Formula & Symmetry & Case & Theory & Remark & Atomisation energy per atom [eV per atom] & observed \\
\hline
defect chalcopyrite HgGa2Se4 & - & - & r2SCAN+rVV10 & - & 3.11 & - \\
A15 Nb3Pb & - & - & r²SCAN & - & 5.50 & - \\
K2Hg3Sn2S8 & Aea2 & - & r²SCAN & - & 2.85 & - \\
orthorhombic ZnGeN2 & - & - & r²SCAN & - & 4.04 & - \\
CdI2-type TiCl2 & P-3m1 & structure optimized with r2SCAN+rVV10+U & RPA & it relaxed far from the starting structure & 3.97 & - \\
CeRhAs & Pnma & - & r²SCAN & - & 5.35 & - \\
HfAu3 & Pmmn & - & r²SCAN & - & 4.66 & - \\
orthorhombic CaCl2 & Pnnm & geometry: r2SCAN-rVV10 & AFQMC & - & 4.28 & cohesive energy 290 kcal/mol (total bonding energy per mole of formula units) \\
γ-Ag2WO4 & Fd-3m & - & r2SCAN+rVV10 & - & 5.13 & - \\
bixbyite In2O3 & Ia-3 & - & r2SCAN+rVV10 & - & 4.68 & cohesive energy 2152 kJ/mol (cubic, atomization energy at 0 K) \\
K4Nb2S11 & Pca21 & - & r²SCAN & - & 3.95 & - \\
CsGeI3 & R3m & - & r²SCAN & - & 2.59 & - \\